compound & symmetry & case & method & remark & result \\
\hline
cubic Ba2IrNiO6 & Fm-3m & Co at the Ni position, 1 in 4 & DFT (r2SCAN) & - & cell parameter a 8.044 Å; mean dopant-site bond length (CN = 6) 2.049 Å; volumetric strain based on volume per atom -0.111 % \\
monoclinic ordered ZnSiP1.5As0.5 & C2 & Sn at the As position, 1 in 4 & DFT (r2SCAN) & - & cell parameter a 11.94 Å; b 5.438 Å; cell length c 5.442 Å; mean dopant-site bond length (CN = 4) 2.553 Å; volumetric strain based on volume per atom 1.656 % \\
monoclinic SnPtS3Se & C2/m & Al at the Pt position, 1 in 8 & DFT (r2SCAN) & - & cell parameter a 12.53 Å; b 7.208 Å; cell length c 7.385 Å; mean dopant-site bond length (CN = 6) 2.497 Å; volumetric strain based on volume per atom -0.510 % \\
orthorhombic ScIr2As2 & Fmmm & - & DFT (r2SCAN) & - & cell parameter a 5.678 Å; b 5.677 Å; cell length c 10.65 Å; ρ 11.20 g/cm3; mean nearest-neighbour (NN) spacing 2.588 Å; average distance between Ir and its 4 nearest neighbours 2.461 Å \\
tetragonal Nb7Au & P4/mmm & - & DFT (r2SCAN) & - & cell parameter a 6.523 Å; cell length c 3.365 Å \\
Cu3Nb2O8 & P-1 & V substituting for Nb, 1 in 4 & DFT-PBEsol & not the ground state & cell parameter a 5.129 Å; b 5.403 Å; cell length c 5.962 Å; mean dopant-site bond length (CN = 6) 1.937 Å; volumetric strain based on volume per atom -2.542 % \\
monoclinic CaWO4 (calcium tungstate) & P2/c & Ag at the Ca position, 1 in 4 & DFT (r2SCAN) & - & cell parameter a 5.139 Å; b 5.884 Å; cell length c 5.100 Å; mean dopant-site bond length (CN = 6) 2.305 Å; volumetric strain based on volume per atom 0.852 % \\
Zr2Ir3PtSi4 & P-4m2 & - & DFT (r2SCAN) & - & cell parameter a 3.970 Å; cell length c 10.01 Å \\
trigonal Zr3MoAl2N2 & P3m1 & Bi at the Zr position (site 1 of 3), 1 in 12 & DFT (r2SCAN) & - & cell parameter a 3.177 Å; cell length c 14.39 Å; mean dopant-site bond length (CN = 3) 2.703 Å; volumetric strain based on volume per atom 1.207 % \\
monoclinic ordered Y2AuIn0.5Ga0.5 & C2/m & - & DFT-PBEsol & - & cell parameter a 8.810 Å; b 5.083 Å; cell length c 8.809 Å; ρ 8.338 g/cm3; mean nearest-neighbour (NN) spacing 3.047 Å; average distance between In and its 14 nearest neighbours 3.308 Å \\
hexagonal La3NiSn & P63/mmc & Pb at the Sn position, 1 in 6 & DFT (r2SCAN) & doubtful: the cells may differ in a second way, such as a distortion that only some of them made, so their differences needn't come from the stated change & cell parameter a 7.532 Å; cell length c 5.887 Å; mean dopant-site bond length (CN = 12) 3.715 Å; volumetric strain based on volume per atom 1.052 % \\
rhombohedral HfAuN & R-3m & - & DFT (r2SCAN) & - & cell parameter a 3.542 Å; cell length c 27.04 Å; ρ 13.21 g/cm3; mean nearest-neighbour (NN) spacing 2.356 Å; minimum distance between any two atoms 2.091 Å \\
rhombohedral Pd3Pb2Se2 & R-3m & Sb at the Pb position (6-fold site), 1 in 8 & DFT (r2SCAN) & - & cell parameter a 6.042 Å; cell length c 14.44 Å; mean dopant-site bond length (CN = 6) 2.796 Å; volumetric strain based on volume per atom -0.129 % \\
tetragonal Bi2MoO6 & P42/mnm & - & DFT (r2SCAN) & - & cell parameter a 5.033 Å; cell length c 10.28 Å \\
hexagonal CaYNi2As2 & P63/mmc & Mn at the Ni position, 1 in 12 & DFT (r2SCAN) & - & cell parameter a 4.042 Å; cell length c 16.05 Å; mean dopant-site bond length (CN = 3) 2.396 Å; volumetric strain based on volume per atom 0.911 % \\
hexagonal CaAu3Zn3 & P63/m & - & DFT (r2SCAN) & - & cell parameter a 8.437 Å; cell length c 4.148 Å; ρ 10.74 g/cm3; mean nearest-neighbour (NN) spacing 2.655 Å; minimum distance between any two atoms 2.614 Å \\
monoclinic Cu2HgGeS3Se & Cm & - & DFT (r2SCAN) & - & cell parameter a 7.896 Å; b 7.879 Å; cell length c 6.592 Å \\
tetragonal HfTa5C6 & P4/mmm & B at the C position (site 3 of 4), 1 in 24 & DFT (r2SCAN) & - & cell parameter a 3.178 Å; cell length c 13.48 Å; mean dopant-site bond length (CN = 6) 2.263 Å; volumetric strain based on volume per atom 0.379 % \\
rutile lead dioxide & - & vanadium at the Pb position, 1 in 8 & DFT (r2SCAN) & - & cell parameter a 4.987 Å; cell length c 3.364 Å; mean dopant-site bond length (CN = 6) 1.961 Å; volumetric strain based on volume per atom -1.696 % \\
Ba2YCu4O8 & Cmmm & Li substituting for Cu (site 1 of 2), 12.5% Li & DFT (r2SCAN) & - & cell parameter a 3.864 Å; b 26.93 Å; cell length c 3.834 Å; mean dopant-site bond length (CN = 4) 1.980 Å; volumetric strain based on volume per atom -0.816 % \\
ZnAs2 & I4122 & - & DFT (r2SCAN) & - & cell parameter a 7.649 Å; cell length c 4.401 Å \\
TiCuAl2 & R-3m & Ni substituting for Cu (next to 6 Cu and 6 Ti), 1 in 8 & DFT (r2SCAN) & - & cell parameter a 2.830 Å; cell length c 52.00 Å; mean dopant-site bond length (CN = 12) 2.744 Å; volumetric strain based on volume per atom -0.593 % \\
tetragonal LaIr2Ga2 & I4/mmm & Pb at the Ga position, 1 in 10 & DFT (r2SCAN) & - & cell parameter a 4.324 Å; cell length c 10.32 Å; mean dopant-site bond length (CN = 5) 2.695 Å; volumetric strain based on volume per atom 2.479 % \\
FeNiTe & - & Co at the Fe position in a sheet, 1 in 8 & DFT (r2SCAN) & - & cell parameter a 4.030 Å; distance between the outermost atomic planes 4.581 Å; mean dopant-site bond length (CN = 13) 2.688 Å; per-atom area change ΔA/A_0 -0.154 % \\
trigonal MnIr3Al2 & P-3m1 & Ge at the Al position, 1 in 12 & DFT (r2SCAN) & - & cell parameter a 4.252 Å; cell length c 5.228 Å; mean dopant-site bond length (CN = 8) 2.589 Å; volumetric strain based on volume per atom 0.366 % \\
Mg2AgAlS4 & I-42m & - & hybrid DFT (HSE06) & - & cell parameter a 5.726 Å; cell length c 10.76 Å \\
monoclinic AgPb2ClBr4 & C2/m & Sn at the Pb position, 1 in 6 & DFT (r2SCAN) & - & cell parameter a 13.17 Å; b 4.222 Å; cell length c 8.946 Å; mean dopant-site bond length (CN = 8) 3.189 Å; volumetric strain based on volume per atom 0.599 % \\
orthorhombic TiMoNi2Al4 & Pmm2 & Nb at the Mo position, 1 in 4 & DFT (r2SCAN) & - & cell parameter a 2.868 Å; b 4.322 Å; cell length c 8.997 Å; mean dopant-site bond length (CN = 12) 2.797 Å; volumetric strain based on volume per atom 0.982 % \\
tetragonal Mg3CrPt12 & P4/mmm & - & DFT (r2SCAN) & - & cell parameter a 3.916 Å; cell length c 15.70 Å \\
orthorhombic MgW2O6 & Pmn21 & - & DFT (r2SCAN) & - & cell parameter a 7.450 Å; b 5.386 Å; cell length c 5.146 Å \\
tetragonal LaIrSiN & P4/nmm & Sb at the Ir position, 1 in 8 & DFT (r2SCAN) & - & cell parameter a 4.013 Å; cell length c 8.349 Å; mean dopant-site bond length (CN = 4) 2.587 Å; volumetric strain based on volume per atom 1.343 % \\
orthorhombic ZnP2O4H4 & Pmma & - & r²SCAN+D3(BJ) & - & cell parameter a 6.388 Å; b 5.355 Å; cell length c 7.228 Å \\